Calculated properties

Ra<sub>2</sub>AsI in R-3m, V<sub>I</sub><sup>×</sup> center, 28-atom supercell, referenced to the pure elements by DFT (r2SCAN) → energy of formation 4.0 eV
In4NPAs2 in Pmm2, neutral P-on-As antisite, 32-atom cell, from the pure elements by PET-OMat-S+D3(BJ) (machine-learned potential) → energy of formation -0.1 eV
AlCo<sub>2</sub>Ta<sub>2</sub>Sb in I-42d, V<sub>Co</sub><sup>×</sup> center, 24-atom supercell, referenced to the pure elements by DFT-PBEsol → energy of formation 3.4 eV
AlGa<sub>5</sub>NP<sub>5</sub> in Pm, V<sub>P</sub><sup>×</sup> center (site 5 of 5), 24-atom supercell, referenced to the pure elements by hybrid DFT (HSE06) (remark: doubtful: it includes the strain energy of another functional's geometry) → energy of formation 3.5 eV
AlGaSe<sub>3</sub>, V<sub>Al</sub><sup>×</sup> center in a sheet, 60-atom supercell, referenced to the pure elements by MACE-MPA-0 (machine-learned potential) → energy of formation 3.3 eV
InMg<sub>5</sub> in Cmmm, Mg<sub>In</sub><sup>×</sup> center, supercell size: 36 atoms, chemical potential limit: In-rich by SCAN (remark: doubtful: it includes the strain energy of another functional's geometry) → energy of formation 0.9 eV
In2NAs in P1, neutral N vacancy (site 2 of 3), 24-atom cell, from the pure elements by DFT-PBEsol (remark: doubtful: it includes the strain energy of another functional's geometry) → energy of formation 1.1 eV
Cd<sub>2</sub>SeTe in Pm, Cu<sub>i</sub><sup>×</sup> center, 24-atom supercell, referenced to the pure elements by PBEsol+D3(BJ) (remark: doubtful: it includes the strain energy of another functional's geometry) → energy of formation 1.6 eV
W<sub>2</sub>Nb<sub>2</sub>S<sub>5</sub>Se<sub>3</sub> in Cm, V<sub>S</sub><sup>×</sup> center (site 5 of 5), 24-atom supercell, referenced to the pure elements by rVV10 → energy of formation 2.6 eV
SnFe<sub>5</sub> in P-3m1, Sn<sub>Fe</sub><sup>×</sup> center (next to 12 Fe and 2 Sn), supercell size: 36 atoms, chemical potential limit: Sn-rich by DFT-PBEsol → energy of formation 1.2 eV
Ga<sub>3</sub>Fe<sub>3</sub>Mn<sub>2</sub> in Pmmm, V<sub>Fe</sub><sup>×</sup> center (site 1 of 3), 32-atom supercell, referenced to the pure elements by PET-OMat-S (machine-learned potential) → energy of formation 1.4 eV
PtCrMo<sub>2</sub>N in P4/mmm, V<sub>N</sub><sup>×</sup> center, 30-atom supercell, referenced to the pure elements by DFT-PBEsol → energy of formation 1.6 eV
ZrGaAl2 in P4/mmm, neutral Al vacancy, 32-atom cell, from the pure elements by TM (remark: doubtful: it includes the strain energy of another functional's geometry) → energy of formation 0.9 eV
In<sub>7</sub>P<sub>2</sub>Sb<sub>5</sub> in Cm, V<sub>P</sub><sup>×</sup> center (site 2 of 2), 42-atom supercell, referenced to the pure elements by r²SCAN+D3(BJ) → energy of formation 2.2 eV
Zn<sub>2</sub>Cd<sub>5</sub>Te<sub>7</sub> in R3m, Te<sub>Cd</sub><sup>×</sup> center (site 1 of 5), 42-atom supercell, referenced to the pure elements by DFT (r2SCAN) → energy of formation 2.6 eV
Au3In in Pm-3m, neutral N interstitial, 32-atom cell, Au-rich by DFT-PBEsol (remark: doubtful) → energy of formation 2.6 eV
WNb<sub>2</sub>Zr<sub>2</sub>C<sub>5</sub> in Cm, V<sub>Zr</sub><sup>×</sup> center (site 1 of 2), 30-atom supercell, referenced to the pure elements by MACE-MPA-0 (machine-learned potential) → energy of formation 5.9 eV
Nb2RuPd5 in Pbam, neutral Ru-on-Nb antisite, 32-atom cell, from the pure elements by DFT (r2SCAN) → energy of formation 2.8 eV
BiSn<sub>4</sub>Au<sub>3</sub>Ba<sub>2</sub> in P-4m2, Ba<sub>i</sub><sup>×</sup> center, 30-atom supercell, referenced to the pure elements by optB88-vdW (remark: doubtful: it includes the strain energy of another functional's geometry) → energy of formation 0.9 eV
HfRh3B in Pm-3m, neutral Rh vacancy, 35-atom cell, from the pure elements by SCAN+rVV10 (remark: doubtful: it includes the strain energy of another functional's geometry) → energy of formation 0.8 eV
Hf6C5 in R-3m, neutral C vacancy (5-fold site), 33-atom cell, C-rich by DFT-PBEsol → energy of formation 0.8 eV
Sn<sub>2</sub>CdPbSe<sub>4</sub> in Pm, Sn<sub>i</sub><sup>×</sup> center, 32-atom supercell, referenced to the pure elements by r²SCAN+rVV10 (remark: doubtful: the cells may differ in a second way, such as a distortion that only some of them made, so their differences needn't come from the stated change) → energy of formation 1.2 eV
LaScAl4 in C2/m, neutral Sc vacancy, 36-atom cell, from the pure elements by SG4 (remark: doubtful: it includes the strain energy of another functional's geometry) → energy of formation 1.9 eV
IrCr<sub>3</sub>Hf<sub>2</sub> in P6<sub>3</sub>/mmc, V<sub>Ir</sub><sup>×</sup> center, 36-atom supercell, referenced to the pure elements by DFT (r2SCAN) → energy of formation 5.3 eV